According to r²SCAN+rVV10, originally adsorbate-free Ge(100) with buckled dimer rows in p(2×2) order, with 9.4 I nm⁻² added by adsorption (surface area of 1.28 nm² per cell) (remark: a rebuilt layer, which a real surface needn't reach; from a provisional projection) has a mean ICOHP in the starting surface of the germanium–germanium back bonds that remain intact, surface Ge subsequently bonded to 1 added I of -4.94 eV and a post-modification mean ICOHP of surviving Ge-Ge back bonds at surface Ge bonded to 1 added I of -4.79 eV.